Q: What does r2SCAN+rVV10 on rev-vdW-DF2 geometries give for an ordered monolayer of the phosphonic acid C18H39O3P (R-PO(OH)2 → RPO3* + H2, R = octadecyl) on clean Cu(111) (1-molecule cell, 3.64 molecules/nm²) (remark: not checked against measurements)?
A: The ΔE_rxn per molecule (vs uncoated surface + gas, negative if favourable) is -2.03 eV and the bare-surface work function Φ0 is 4.95 eV.